Calculated properties

Calculations on an adlayer of N(CH3)2 on Mo(111) (1.2 nm² cell) with rev-vdW-DF2 yield an eΦ at an adsorbate coverage of 3.3 per nm² of 3.02 eV, a mean atoms-in-molecules (Bader) net charge per adsorbate at 3.3 per square nanometre of -0.62 e, an eΦ at an adsorbate coverage of 4.2 per nm² of 2.96 eV, a mean atoms-in-molecules (Bader) net charge per adsorbate at 4.2 per square nanometre of -0.59 e, an eΦ at an adsorbate coverage of 5.0 per nm² of 2.89 eV and a mean atoms-in-molecules (Bader) net charge per adsorbate at 5.0 per square nanometre of -0.59 e.